DFT results

According to hybrid DFT (HSE06), a slab cut parallel to the (110) plane of La3AuZn2 (thickness of about 8 Å, with substitution of the outermost Au by Cu) has an E_vac − EF of 3.01 eV. According to r2SCAN+rVV10, a P substitutional on O (site 3 of 4) in monoclinic Ba2VO4 (P21/c, #14) (on 1 of 16 sublattice sites) (remark: doubtful: it includes the strain energy of another functional's geometry) has a substitution energy E_sub of 4.03 eV. At the hybrid DFT (HSE06) level, hexagonal GeSe (P63/mmc, #194) shows an electronic density of states near the Fermi level (within about 0.4 eV) of 0.111 states/eV per atom. At the DFT (r2SCAN) level, a Sc substitutional on Zn in rock-salt ZnO (Fm-3m, #225) (on 1 of 27 sublattice sites) shows a cell length a of 4.290 Å, a ⟨dNN⟩ (dopant site, 6-fold coordination) of 2.121 Å and a relative change in volume per atom of 1.608 %.